Simulation summary

When the (001) surface of Ir2Ni (Pnma) (3.9 Å film) is calculated with LDA, the net moment is 0.4 μB/atom.
We ran HISS on a sheet of ScBiSb2Se6 (Cm) (2 layers) (remark: doubtful) and found that its ionization energy is 5.3 eV.
We ran SOGGA on O3-LiMoO2 and found that its density of states within about 0.2 eV of the Fermi level is 0.243 states/eV per atom and its mean Fermi velocity is 6.530 10⁵ m/s.
We ran HSE06 on a (001) slab of monoclinic RuInO4 (P2/c, monoclinic) (5.2 Å thick layer) (remark: not the ground state) and found that its ionization energy is 6.5 eV.